Computed values

## Mo2WVS8 [Pmm2]
GFN1-xTB (tight binding) results
remark: doubtful: it relaxed to a cell whose proportions differ from the given one's by over 8%
density of states within about 0.4 eV of the Fermi energy: 0.439 states/eV per atom
polycrystalline shear modulus in the Voigt-Reuss-Hill approximation: 23.64 GPa
aggregate Young's modulus Y (VRH): 61.46 GPa
maximum zone-centre vibrational frequency of the computational cell: 432.5 cm^-1
mixing energy relative to W3VS8 and Mo3VS8 in the Pmm2 structure: -21.40 meV/atom
VRH Poisson's ratio: 0.300

## NbWMo [P3m1], neutral molybdenum antisite on the niobium site, 27-atom supercell
DFT-r2SCAN results
density of states within about 0.4 eV of the Fermi energy: 0.453 states/eV per atom

## VMoS2Se2 [P-6m2], neutral missing selenium atom, 24-atom supercell
optB88-vdW results
density of states within about 0.4 eV of the Fermi energy: 0.263 states/eV per atom
net spin magnetic moment per cell: 0.001 μ_B
largest local spin magnetic moment μ_spin: 0.002 μ_B

## Hf2Zr2TiN5 [Immm]
DFT-PBEsol results
density of states within about 0.4 eV of the Fermi energy: 0.343 states/eV per atom

## NbWS2Se2 [P-6m2], N substituting for Se, 12.5% N
PBE+D3(BJ) results
density of states within about 0.4 eV of the Fermi energy: 0.346 states/eV per atom

## Fe3NiSi2 [Amm2]
DFT-PBEsol results
density of states within about 0.4 eV of the Fermi energy: 0.815 states/eV per atom
spin polarization near the Fermi level: -26.70 %
largest local spin magnetic moment μ_spin: 1.796 μ_B
mixing energy relative to Fe2Si and Ni2Si in the I4/mmm structure: 45.00 meV/atom

## VNiSi [F-43m]
DFT-PBE results
remark: doubtful
density of states within about 0.4 eV of the Fermi energy: 0.985 states/eV per atom
spin polarization near the Fermi level: 69.92 %

## NbWSe2Te2 [P3m1]
revPBE results
remark: doubtful
density of states within about 0.4 eV of the Fermi energy: 0.456 states/eV per atom

## LiFeP [P4/nmm], Pt substituting for Fe, 1 in 8
r2SCAN+rVV10 results
density of states within about 0.4 eV of the Fermi energy: 0.361 states/eV per atom

## ordered Ge0.375Sn0.25Si0.375 [Cm]
DFT-PBE results
density of states within about 0.4 eV of the Fermi energy: 0.087 states/eV per atom
mixing energy relative to Ge3Si5 and Ge3Sn5 in the Cm structure: 46.36 meV/atom

## B2 YCu, lanthanum at the yttrium position, dopant: La, 6.25%
DFT-PBE results
density of states within about 0.4 eV of the Fermi energy: 0.733 states/eV per atom

## Sn2SeSTe2, two-dimensional crystal
DFT-PBE results
density of states within about 0.4 eV of the Fermi energy: 0.264 states/eV per atom
ΔE_mix vs. isostructural 2D SnSeTe and 2D SnSTe: 1.686 meV/atom

## YTaW4 [F-43m]
PW91 results
density of states within about 0.4 eV of the Fermi energy: 0.474 states/eV per atom

## Ag9In2Sn [P2/m], neutral missing indium atom, 24-atom supercell
DFT-PBEsol results
density of states within about 0.4 eV of the Fermi energy: 0.309 states/eV per atom

## WTi3C4 [R-3m], magnesium at the titanium position (site 2 of 2), 1 out of 12
DFT-PBE results
density of states within about 0.4 eV of the Fermi energy: 0.264 states/eV per atom

## IrAl5Cu [P-6m2]
DFT-r2SCAN results
density of states within about 0.4 eV of the Fermi energy: 0.378 states/eV per atom

## Fe2Co3Ni3 [P-4m2], lithium at the nickel position (next to 4 Co, 4 Fe and 4 Ni), dopant: Li, 16.7%
DFT-PBEsol results
density of states within about 0.4 eV of the Fermi energy: 0.916 states/eV per atom
spin polarization near the Fermi level: -40.84 %
net spin magnetic moment per cell: 22.25 μ_B
largest local spin magnetic moment μ_spin: 2.678 μ_B

## CrGe2Se3 [Immm]
SCAN results
density of states within about 0.4 eV of the Fermi energy: 0.258 states/eV per atom
spin polarization near the Fermi level: 97.67 %
largest local spin magnetic moment μ_spin: 3.842 μ_B

## Sn2SiGe7 [Cm], neutral Ge vacancy (site 7 of 7), 30-atom cell
DFT-r2SCAN results
density of states within about 0.4 eV of the Fermi energy: 0.223 states/eV per atom

## InGaSb2 [Cm], Te substituting for Sb (next to 1 Ga and 3 In), under +2% of biaxial strain in the (11-20) plane ({110} on the underlying cubic axes), 1 in 18
PBE+D4 results
density of states within about 0.4 eV of the Fermi energy: 0.111 states/eV per atom

## Li2AuP [P6_3/mmc]
AM05 results
density of states within about 0.4 eV of the Fermi energy: 0.080 states/eV per atom

## Ba2MnCoO6 [P-3m1]
LAK results
density of states within about 0.4 eV of the Fermi energy: 0.362 states/eV per atom
spin polarization near the Fermi level: -77.72 %
largest local spin magnetic moment μ_spin: 2.761 μ_B

## CsOs2O6 [I41/amd], neutral Cs vacancy, 36-atom cell
PW91 results
density of states within about 0.4 eV of the Fermi energy: 0.615 states/eV per atom

## CSi3 [R-3m]
rSCAN results
remark: doubtful
density of states within about 0.4 eV of the Fermi energy: 0.151 states/eV per atom

## Mo3Si [Fm-3m], Ga substituting for Si, 1 in 8
DFT-r2SCAN results
density of states within about 0.4 eV of the Fermi energy: 0.694 states/eV per atom

## VCr [Pm-3m]
DFT-r2SCAN results
density of states within about 0.4 eV of the Fermi energy: 0.906 states/eV per atom

## InGa2SbBi2 [P3m1]
DFT (LDA) results
density of states within about 0.4 eV of the Fermi energy: 0.090 states/eV per atom

## TaWS4 [P-6m2], neutral Ta vacancy, 24-atom cell
DFT-PBE results
density of states within about 0.4 eV of the Fermi energy: 0.275 states/eV per atom

## ordered Ta0.6Nb0.4N [Amm2], sulfur at the nitrogen position (site 2 of 5), dopant: S, 20%
DFT-r2SCAN results
density of states within about 0.4 eV of the Fermi energy: 0.218 states/eV per atom

## BaSrPt10 [P6/mmm]
rSCAN results
density of states within about 0.4 eV of the Fermi energy: 0.673 states/eV per atom
mixing energy relative to BaPt5 and SrPt5 in the P6/mmm structure: 4.167 meV/atom

## ordered Hf0.25Zr0.75N [R-3m], tin at the zirconium position (site 2 of 2), 1 out of 12
SCAN results
density of states within about 0.4 eV of the Fermi energy: 0.330 states/eV per atom

## AgAl [R-3m], neutral missing silver atom, 32-atom supercell
r2SCAN+D3(BJ)-ATM results
density of states within about 0.4 eV of the Fermi energy: 0.307 states/eV per atom